DFT results

4H-silicon carbide, Cr substituting for C, 1 × 10²⁰ cm⁻³ neutral defects at C k sites of the 4H polytype, 2 unpaired electrons each, off-site Cr after relaxation (similar to a vacancy–interstitial pair), isotropic average / r2SCAN + T-matrix and Boltzmann transport (remark: this method missed its lab check; leaves out scattering by the defect's spin or reorientation) / lattice thermal conductivity at 300 K with defect scattering from the mass difference only: 248 W/(m·K) / lattice thermal conductivity at 300 K with defect scattering from force-constant changes only: 190 W/(m·K)